Computed values

rhombohedral InGaO2 [R3m]; PBE+D3(BJ); electronic density of states near the Fermi level (within about 0.2 eV): 0.122 states/eV per atom
antiperovskite ZnCNi3, keeping the MgCNi3 lattice; r²SCAN; electronic density of states near the Fermi level (within about 0.2 eV): 0.774 states/eV per atom; spin polarisation near the Fermi level: -26.80 %; highest spin moment of any atom: 0.100 μB
orthorhombic SrScSn2Si2 [Amm2], (001) in-plane biaxial strain of -0.5%; GGA-PBE; electronic density of states near the Fermi level (within about 0.2 eV): 0.435 states/eV per atom
hexagonal VReS2Te2 [P-6m2], biaxially strained by +3% in the (0001) plane, cell otherwise fixed; PBE+D3(BJ); electronic density of states near the Fermi level (within about 0.2 eV): 0.712 states/eV per atom; energy relative to the unstrained structure: 20.13 meV/atom; average in-plane stress (tensile positive): 4.886 GPa
tetragonal Ti2TaCo3 [P4/mmm], keeping the Ti2TaRu3 lattice; GGA-PBEsol; electronic density of states near the Fermi level (within about 0.2 eV): 1.018 states/eV per atom; spin polarisation near the Fermi level: 34.68 %; highest spin moment of any atom: 1.211 μB
monoclinic ZrTi3Si3Ge [Pm]; r²SCAN+rVV10; electronic density of states near the Fermi level (within about 0.2 eV): 0.272 states/eV per atom
orthorhombic FeCoNi2B2 [Fmm2], uniaxial strain ∥ [010]: +2.4%, transverse dimensions constant; RPBE; electronic density of states near the Fermi level (within about 0.2 eV): 0.820 states/eV per atom; spin polarisation near the Fermi level: -37.62 %; highest spin moment of any atom: 2.150 μB
hexagonal Ti4ZnGaC2 [P-6m2]; DFT-LDA; electronic density of states near the Fermi level (within about 0.2 eV): 0.609 states/eV per atom
rhombohedral Ti2NbTa2C5 [R3m]; optB88-vdW; electronic density of states near the Fermi level (within about 0.2 eV): 0.307 states/eV per atom
trigonal VTa2CN2 [P3m1]; GGA-PBEsol; electronic density of states near the Fermi level (within about 0.2 eV): 0.486 states/eV per atom; unscreened plasma energy averaged over polarisation directions: 3.682 eV; ħω_p,ab: 4.426 eV; c-axis Drude plasma frequency: 1.226 eV; (ρλ)_avg over directions: 12.89 10⁻¹⁶ Ω m²; ρ_0λ within the basal plane: 8.943 10⁻¹⁶ Ω m²
hexagonal NbSeTe [P63mc], keeping the MoSeTe lattice; DFT-LDA; electronic density of states near the Fermi level (within about 0.2 eV): 1.199 states/eV per atom
orthorhombic Hf2ZrVSi4 [Pmmm], pressure: 12 GPa; rSCAN; electronic density of states near the Fermi level (within about 0.2 eV): 0.511 states/eV per atom
Sr2TiNbO6 [P4/mmm], +1.6% biaxial strain in the (110) plane, other dimensions held; WC; electronic density of states near the Fermi level (within about 0.2 eV): 0.218 states/eV per atom; energy relative to the unstrained structure: 8.586 meV/atom; average in-plane stress (tensile positive): 6.601 GPa
hexagonal NbMoS4 [P-6m2], +1.5% strain applied along the [11-20] axis; TPSS; electronic density of states near the Fermi level (within about 0.2 eV): 0.429 states/eV per atom
cubic Ca2As [Fm-3m]; LDA (VWN); electronic density of states near the Fermi level (within about 0.2 eV): 0.474 states/eV per atom; mean carrier speed at the Fermi energy: 4.670 10⁵ m/s
cubic CaMoO3; GGA-PBE; electronic density of states near the Fermi level (within about 0.2 eV): 0.369 states/eV per atom